r2SCAN gives NZP-type O$_{12}$P$_3$RbZr$_2$ (at 300 K) a κ$_L$,a of 1.6 W/(m·K), a b-axis lattice thermal conductivity of 1.6 W/(m·K) and a lattice thermal conductivity κ$_l$ in the c direction of 1.7 W/(m·K).
r²SCAN+rVV10 with HSE06 band edges predicts that the point defect Gd$_{\mathrm{Hg}}$ in orthorhombic BeHg$_2$Te$_3$ in Cmc2$_1$, #36 (in the growth that favours it most) has a formation energy ΔE$_f$ with the Fermi level at the center of the bandgap of 1.44 eV.
r2SCAN gives hexagonal Al$_3$IrNiPtZr$_3$ in P$\bar{6}$, #174 a main component V$_{zz}$ of the EFG tensor at Pt of 42.1 ×10²¹ V/m² and an electric field gradient asymmetry η at the platinum nucleus of 0.00.
r2SCAN gives trigonal MnS$_5$Zn$_4$ in P3m1, #156 a Zn c-axis RMS displacement at 298 K of 0.105 Å, a r.m.s. amplitude of thermal vibration of Zn transverse to the c-axis at T = 298 K of 0.104 Å, a Mn c-axis RMS displacement at 298 K of 0.105 Å, a r.m.s. amplitude of thermal vibration of Mn transverse to the c-axis at T = 298 K of 0.116 Å, a S c-axis RMS displacement at 298 K of 0.093 Å and a r.m.s. amplitude of thermal vibration of S transverse to the c-axis at T = 298 K of 0.097 Å.
r²SCAN+rVV10 shifted to the HSE06 gap predicts that Cs6I5 in C2/m has a long-wavelength refractive index of 1.98, an ion-clamped dielectric constant of 3.93, a n(589 nm) of 1.46, a long-wavelength refractive-index anisotropy of 0.035, a 589 nm birefringence of 0.034 and a photon energy at which the direct absorption coefficient reaches 1 μm⁻¹ of 0.74 eV.
HSE06 + SOC gives monoclinic In$_3$LaTe$_6$Y$_2$ in C2/m, #12 an undoped Seebeck coefficient along the best-conducting direction at 300 K of 50 μV K⁻¹, an undoped Seebeck coefficient along the best-conducting direction at 600 K of 6 μV K⁻¹, an undoped Seebeck coefficient along the best-conducting direction at 900 K of -6 μV K⁻¹ and a Seebeck coefficient S of the undoped material at 900 K along the axis of second-highest conductivity of 14 μV K⁻¹.
r2SCAN predicts that monoclinic IrNi$_2$Pt$_2$Rh$_4$ in C2/m, #12 has a size of the Ir NMR quadrupolar coupling C$_Q$ of 106 MHz, a highest ν$_{NQR}$(Ir) of 58.6 MHz, a main component V$_{zz}$ of the EFG tensor at Pt of 3.08 ×10²¹ V/m² and an electric field gradient asymmetry η at the platinum nucleus of 0.01.
r2SCAN predicts that monoclinic Fe$_3$Ga$_2$ in C2/m, #12 has a calculated E$_{gap}$ of 0.00 eV.
r²SCAN + SOC predicts that TaFe2Ni9 in P4/mmm has a Fe orbital moment for magnetization along the c axis of 0.056 μ_B and an orbital magnetic moment of iron with spins along the a axis of 0.056 μ_B.
r2SCAN predicts that La2AgIn in Fm-3m has a Curie point temperature of 26 K.
r2SCAN predicts that hexagonal Au$_2$Ga$_2$Sn in P6$_3$/mmc, #194 has a main component V$_{zz}$ of the EFG tensor at Au of -4.34 ×10²¹ V/m², an electric field gradient asymmetry η at the gold nucleus of 0.00, a size of the Au NMR quadrupolar coupling C$_Q$ of 57.3 MHz and a highest ν$_{NQR}$(Au) of 28.7 MHz.
r2SCAN gives tetragonal BaGa$_2$PdPt in P4/nmm, #129 a main component V$_{zz}$ of the EFG tensor at Pt of -11.8 ×10²¹ V/m² and an electric field gradient asymmetry η at the platinum nucleus of 0.00.
DD-RSH-CAM gives Si on Al's site in InAlSb2 in P-4m2 a (0/+1) donor level below the conduction band of 0.22 eV.
r2SCAN predicts that monoclinic Au$_2$PdSn$_6$ in C2/m, #12 has a size of the Au NMR quadrupolar coupling C$_Q$ of 62.8 MHz and a highest ν$_{NQR}$(Au) of 31.5 MHz.
r²SCAN with HSE06 band edges predicts that the point defect Ba$_{\mathrm{Sr}}$ in celestine (O$_4$SSr) in Pnma, #62 (in the growth that favours it most) has a defect formation energy at the valence band maximum (q = 0) of 0.13 eV and a defect formation energy at the valence band maximum (q = -2) of 12.76 eV.
r2SCAN predicts that monoclinic AuBa$_4$ in Cm, #8 has a main component V$_{zz}$ of the EFG tensor at Au of -10.4 ×10²¹ V/m², an electric field gradient asymmetry η at the gold nucleus of 0.37, a size of the Au NMR quadrupolar coupling C$_Q$ of 137 MHz and a highest ν$_{NQR}$(Au) of 70.2 MHz.
r2SCAN gives the 197Au Mössbauer spectrum of Ba2SrAu2 in P4/mbm an electric quadrupole splitting at the gold nucleus of -0.27 mm/s, a main component V$_{zz}$ of the EFG tensor at Au of -2.26 ×10²¹ V/m² and an electric field gradient asymmetry η at the gold nucleus of 0.88.
r²SCAN + SOC predicts that orthorhombic Co$_2$Ir in Cmcm, #63 has an Ir orbital moment for magnetization along the c axis of 0.094 μ_B and an Ir orbital moment for magnetization along the b axis of 0.083 μ_B.
HSE06 gives a nearest-neighbor As$_{\mathrm{C}}$–As$_{\mathrm{C}}$ pair in diamond (C) (remark: As_C–As_C(0) is lower with its parts further apart) a binding energy E$_b$ for neutral defects (energy released on pairing) of -0.37 eV.
r2SCAN predicts that the 189Os Mössbauer spectrum of monoclinic Ba$_2$O$_6$OsRb in P2$_1$/c, #14 has a quadrupole coupling eQV_zz at the Os site of 14.53 mm/s, a main component V$_{zz}$ of the EFG tensor at Os of 20.4 ×10²¹ V/m² and an electric field gradient asymmetry η at the osmium nucleus of 0.43.
r2SCAN gives monoclinic GeInPt in C2/m, #12 a main component V$_{zz}$ of the EFG tensor at Pt of 9.80 ×10²¹ V/m² and an electric field gradient asymmetry η at the platinum nucleus of 0.46.
r2SCAN gives orthorhombic F$_6$RbRuTl$_2$ in Pmmn, #59 a ⟨V$_{Bader}$⟩(Rb) of 26.5 Å^3, a ⟨V$_{Bader}$⟩(Tl) of 30.7 Å^3, a ⟨V$_{Bader}$⟩(Ru) of 12.1 Å^3 and a ⟨V$_{Bader}$⟩(F) of 14.9 Å^3.
r²SCAN+rVV10 gives the PbI$_2$/BiBrTe vdW heterojunction an interfacial dipole of -0.047 eV.
HSE06 gives monoclinic CaNa$_3$O$_6$Tl$_2$ in C2/m, #12 a maximum absolute site-projected moment within O spheres of 0.28 μ_B.
r²SCAN+rVV10 with HSE06 band edges predicts that the point defect Cd$_{\mathrm{i}}$ in tetragonal ordered Mg$_{0.2}$Cd$_{0.8}$S in I$\bar{4}$, #82 (in the growth that favours it most) (remark: further charges may be stable) has a defect formation energy at the valence band maximum (q = +2) of -1.94 eV, a defect formation energy at the valence band maximum (q = +1) of 0.49 eV and a defect formation energy at the valence band maximum (q = 0) of 3.00 eV.
r2SCAN gives hexagonal BeS in P6$_3$mc, #186 an ordinary refractive index of 2.224 and a n (E ∥ c) of 2.229.
r2SCAN gives tetragonal Hf$_2$Ir$_3$Y in P4/mmm, #123 a main component V$_{zz}$ of the EFG tensor at Hf of 3.80 ×10²¹ V/m², a size of the Hf NMR quadrupolar coupling C$_Q$ of 309 MHz and a highest ν$_{NQR}$(Hf) of 66.3 MHz.
r²SCAN+U+rVV10 predicts that triclinic CCoO$_5$ in P1, #1 has a conduction-band effective mass of 11.00 m_0.
r2SCAN predicts that Co3CrS4 in Cm has a heat of formation of -0.53 eV/atom.
r²SCAN with HSE06 band edges predicts that the point defect Bi$_{\mathrm{Lu}}$ in rhombohedral Bi$_3$LuO$_6$ in R$\bar{3}$, #148 (site 3a at 0 0 0, in the growth that favours it most) (remark: further charges may be stable) has a defect formation energy at the valence band maximum (q = +1) of -0.65 eV and a defect formation energy at the valence band maximum (q = 0) of 0.47 eV.
r²SCAN + SOC predicts that holes in orthorhombic Ge$_2$PtY in Immm, #71 (remark: The undoped crystal's own electrons and holes change the coefficient by 10 μV/K or more up to 10²¹ per cm³ at 300 K, up to 10²¹ at 600 K and up to 10²¹ at 900 K, and the second set's often at heavier doping and lower temperature too. Those values hang on the overlap, and on giving electrons and holes the same relaxation time. HSE06 gives these bands no gap) has a Seebeck coefficient S at T = 300 K and doping concentration 1e+18 cm⁻³ of 2 μV K⁻¹, a Seebeck coefficient S at T = 300 K and doping concentration 1e+19 cm⁻³ of 2 μV K⁻¹ and a Seebeck coefficient S at T = 300 K and doping concentration 1e+20 cm⁻³ of 2 μV K⁻¹.
r2SCAN predicts that Sr6Ga5 in Immm has an A$_U$ of 0.43.